DFT results

- CsFeGaF6 (#149), (11-20) surface plane, film 5.4 angstroms in thickness: hybrid DFT (HSE06) (remark: doubtful: the result may have an error that comes from the set-up or the analysis) largest local magnetic moment (spin contribution) 3.439 μB